Computed values

clean Rh(111) surface, Cl atom (bonded to 3 Rh of the surface; one of 2 alike) of reacted MoOCl4 (split into Cl2MoO (on Rh) and 2 × Cl (on Rh)), surface coverage 1.01 nm⁻² by r²SCAN+rVV10 (remark: other products may be lower) → shortest Cl–Rh_surf bond distance 2.39 Å, length of the longest bond from chlorine to surface rhodium 2.47 Å, height along the surface normal, measured from the adsorbate-free slab's topmost heavy atom 1.9 Å